DFT results

Formula; Case; Theory; Remark; Mean reaction energy (from zero up to this coverage) [eV]
H-covered Ni(111) at a coverage of 6.4 H atoms/nm², starting from the clean surface; reaction H(g) → H(surface), 0.62 nm² cell; rev-vdW-DF2//r²SCAN+rVV10; "r2SCAN+rVV10 missed its lab check; its electronic state is in doubt"; -2.97